DFT results

Compound; Symmetry; Functional; Result
Fr2NbBr5Cl; I4mm; r²SCAN+rVV10; "field gradient Vzz (Fr) -4.99 ×10²¹ V/m²; field gradient's asymmetry (Fr) 0.62; field gradient Vzz (Nb) 10.4 ×10²¹ V/m²; field gradient's asymmetry (Nb) 0.00; quadrupole coupling size (Nb) 80.5 MHz; highest NQR line (Nb) 13.4 MHz"
intermetallic Cu2Au3Ga; Cmmm; r2SCAN; "field gradient Vzz (Ga) 1.50 ×10²¹ V/m²; field gradient's asymmetry (Ga) 0.21; quadrupole coupling size (Ga) 6.19 MHz; highest NQR line (Ga) 3.12 MHz"
In3SeS3; I-43m; r2SCAN; "field gradient Vzz (S) -3.36 ×10²¹ V/m²; field gradient's asymmetry (S) 0.04; quadrupole coupling size (S) 5.65 MHz; highest NQR line (S) 2.82 MHz"
Li2CrCl4; C2/m; r²SCAN+U; "field gradient Vzz (Li) 0.052 ×10²¹ V/m²; field gradient's asymmetry (Li) 0.67; quadrupole coupling size (Li) 0.051 MHz; highest NQR line (Li) 0.027 MHz; field gradient Vzz (Cr) -6.25 ×10²¹ V/m²; field gradient's asymmetry (Cr) 0.13"
intermetallic Y2Al3; Fdd2; r2SCAN; "field gradient Vzz (Y) -1.30 ×10²¹ V/m²; field gradient's asymmetry (Y) 0.51"
Ir3Te4Se2; C2/m; r2SCAN; "field gradient Vzz (Se) 5.07 ×10²¹ V/m²; field gradient's asymmetry (Se) 0.72"
SrCeV2O8; I-4m2; r2SCAN; "field gradient Vzz (Sr) 2.98 ×10²¹ V/m²; field gradient's asymmetry (Sr) 0.00; quadrupole coupling size (Sr) 22.0 MHz; highest NQR line (Sr) 3.66 MHz; field gradient Vzz (Ce) -3.54 ×10²¹ V/m²; field gradient's asymmetry (Ce) 0.00"
AuSeCl7; P2_1/c; r²SCAN+rVV10; "field gradient Vzz (Se) -17.0 ×10²¹ V/m²; field gradient's asymmetry (Se) 0.12"